First-principles data

When AlBN₂ (P6̄m2, hexagonal) (at 4 gigapascals) is calculated with rVV10, the a-axis lattice constant is 2.864 Å, the c is 6.404 Å, the crystal density is 2.402 g cm⁻³, the mean distance to the closest neighbouring atom is 1.653 Å, the min. Al–1NN distance is 1.653 Å and the longest Al–neighbour distance in the first coordination sphere is 1.653 Å.

When ordered Hg₀.₅Cd₀.₅Te (Ima2, orthorhombic) is calculated with rev-vdW-DF2, the configurational energy (P4̄m2 ordering taken as zero) is -0.436 meV per atom.

When HfNbCN (P3m1, trigonal) (same cell size and shape as TaNbCN) is calculated with DFT-PBE, the mean distance to the closest neighbouring atom is 2.236 Å and the avg. NN distance at the Hf site (6 neighbors) is 2.277 Å.

When Mn₂PI (Cm, monoclinic) (uniaxial [100] strain of -3%, laterally clamped) is calculated with SevenNet-0 (machine-learned potential) (remark: doubtful: it relaxed to a cell whose proportions differ from the given one's by over 8%), the strain energy per atom is 5.253 meV per atom and the uniaxial stress σ (positive in tension) is -2.636 GPa.

When ordered W₀.₅Mo₀.₅Se₂ (Pmmn, orthorhombic) (ε_[010] = -1%, uniaxial) is calculated with PBE+D3(BJ), the strain energy per atom is 0.425 meV per atom and the uniaxial stress σ (positive in tension) is -0.709 GPa.

Experimentally, Ge (Fd-3m) has a density of 5.323 g/cm³ (at STP). We ran DFT-PBEsol on R8 germanium and found that its a-axis lattice constant is 9.865 Å, its c is 5.859 Å, its crystal density is 5.862 g cm⁻³ and its mean distance to the closest neighbouring atom is 2.485 Å.

We ran DFT-PBEsol on CdSiF₆ (P4/mmm, tetragonal) and found that its calculated energy gap is 0.00 eV.

We ran SevenNet-l3i5 (machine-learned potential) on an ultrathin sheet of molybdenum disulphide (isotropic in-plane strain of +0.8%) and found that its min. optical phonon freq. at Γ (imag. as negative) is 243.9 cm⁻¹.